compound, space group, system, theory, atomic volume [Å3/atom]
Hg3MgS4, "R3m, #160", under biaxial strain of +4.5% in the (11-20) plane, SevenNet-0 (machine-learned potential), 27.3